1. Cu3 O5 Sr2 (Cmmm): DFT-r2SCAN maximum first-shell bond length around strontium 2.626 Å